Computed values

Calculations on N2TaTi [No. 36] with AM05 yield a DOS within ~0.2 eV of EF of 0.600 states/eV per atom.

Calculations on Cd3SnSe4 [I-42m] with PET-OMAD-S (machine-learned potential) yield a cell volume per atom of 30.3 Å³/atom.

With r²SCAN, we obtain for AsCa4OSb [No. 107] (+1.6% biaxial (100) strain at constant perpendicular cell length) a computed Eg of 1.49 eV.

With rMS-RPBEl, we obtain for Sn3Si2 [Imm2] (+1% uniaxial strain along [010]) a DOS within ~0.2 eV of EF of 0.035 states/eV per atom.

Calculations on CHfN3Zr3 [No. 25] with HSE yield a cell volume per atom of 12.0 Å³/atom.

Calculations on GeSnSr2Zn2 [No. 187] with GGA-PBEsol yield an elastic stiffness c33 of 49.71 GPa, an elastic stiffness c44 of 31.97 GPa, an orientationally averaged ρλ figure of merit of 57.72 10⁻¹⁶ Ω m², an in-plane ρλ product of 46.24 10⁻¹⁶ Ω m², a ρ0λ along c of 114.5 10⁻¹⁶ Ω m² and a Poisson's ratio (Voigt–Reuss–Hill average) of 0.216.

Calculations on Al2GaMn6V3 [No. 71] with SevenNet-0 (machine-learned potential) yield a cell volume per atom of 12.3 Å³/atom.

With GGA-PBEsol, we obtain for AuInLaPd [No. 160] a DOS within ~0.2 eV of EF of 0.614 states/eV per atom, an average Fermi velocity of 5.444 10⁵ m/s, a VRH shear modulus G of 27.66 GPa, a modulus of elasticity (Hill average) of 74.51 GPa, an elastic stiffness c11 of 136.3 GPa and an elastic stiffness c12 of 84.21 GPa.

Calculations on BeNa2S4Sn [No. 82] with optB88-vdW yield a formation enthalpy of -1.06 eV per atom.

With HSE12, we obtain for Ca2CdNSb [No. 123] (remark: without LO-TO splitting) a top zone-centre optical mode of 473 cm^-1.

With r²SCAN, we obtain for Cl6Li2RbY [No. 148] (at 4 GPa) (remark: without LO-TO splitting) a top zone-centre optical mode of 359 cm^-1.

With HSE, we obtain for Cl6NaRh [No. 148] a lowest q = 0 optical phonon frequency ν_opt (minus sign if imaginary) of 70.48 cm^-1.

With MACE-MPA-0 (machine-learned potential), we obtain for CrNi5 [No. 189] a bulk modulus of 202 GPa.

Calculations on Nb3NiPd2Ti6 [No. 65] (strained +1.12% in shear between [100] and [001]) with GGA-PBEsol (remark: without LO-TO splitting) yield a top zone-centre optical mode of 272 cm^-1.

Calculations on MoNb2Ti [No. 35] with MACE-MPA-0 (machine-learned potential) yield a formation enthalpy of -0.03 eV per atom.

With HSE, we obtain for HfMg2N4Ti [No. 10] (+0.5% [001] uniaxial strain) a computed smallest direct gap of 1.639 eV, an energy relative to the unstrained structure of 0.325 meV per atom and a uniaxial stress (tension positive) of 2.282 GPa.

Calculations on GeMg2P4Si [No. 82] with AM05 (remark: without LO-TO splitting) yield a top zone-centre optical mode of 472 cm^-1.

Calculations on H4Lu2S2Sr [No. 139] (+1% [100] uniaxial strain) with r²SCAN+D3(BJ) yield a cell volume per atom of 14.4 Å³/atom.

Calculations on Cu5Sc [No. 216] with r²SCAN-L yield a formation enthalpy of -0.16 eV per atom.

Calculations on As3GaIn4P2 [No. 44] (+1% (001) biaxial strain) with GGA-PBEsol yield a lowest q = 0 optical phonon frequency ν_opt (minus sign if imaginary) of 43.87 cm^-1.

Calculations on wurtzite CSi (+2.4% [1-100] uniaxial strain) with r²SCAN yield a strain averaged over the two transverse directions of -0.287 %.

With r²SCAN, we obtain for AuI2In [No. 12] a mean distance between the indium site and the 2 closest atoms of 2.941 angstrom.

With r²SCAN, we obtain for InGaS2 [P21/m] an average electron effective mass of 0.40 m_e.

Calculations on Ta3NbNi2 [Fmm2] with r²SCAN yield a lattice parameter along the a axis of 4.846 angstrom, a lattice parameter b of 8.796 angstrom, a unit-cell parameter c of 8.720 angstrom, a crystallographic density Dx of 13.46 g/cm³ and an average nearest-neighbor distance of 2.559 angstrom.

With rVV10, we obtain for PtGeS2Se [C2/m] a formation enthalpy of -0.39 eV per atom.

With RS-DDH, we obtain for As2F2HfO6 [No. 164] (same cell size and shape as HfP2O6F2) a computed Eg of 7.96 eV.

With GGA-PBEsol, we obtain for CuInLa4 [No. 123] a crystallographic density Dx of 7.098 g/cm³, an average nearest-neighbor distance of 3.229 angstrom and a mean distance between the indium site and the 8 closest atoms of 3.329 angstrom.

Calculations on CuGaZr4 [No. 97] with HISS yield a DOS within ~0.4 eV of EF of 0.615 states/eV per atom.

Calculations on wurtzite BeO (+2% [11-20] uniaxial strain) with PBEsol on HSE06 bands+SOC yield a μn (directional avg., T = 300 K) of 457.6 cm²/(V s), an electron mobility μe in the loading direction at room temperature of 467.1 cm²/(V s) and a μn (⊥ stress, avg., 300 K) of 452.8 cm²/(V s).

Calculations on AgMg2Pt [No. 123] with HSE (remark: doubtful: it includes the strain energy of another functional's geometry) yield a formation enthalpy of -0.58 eV per atom.

With HSE12, we obtain for BaNi2P2 [No. 139] (+2.4% (001) biaxial strain) (remark: without LO-TO splitting) a top zone-centre optical mode of 331 cm^-1.

With PET-OMAD-S+D3(BJ) (machine-learned potential), we obtain for MoS3Se5W3 [No. 156] (+2% (0001) biaxial strain) an energy relative to the unstrained structure of 11.99 meV per atom and a mean biaxial stress (tension positive) of 5.185 GPa.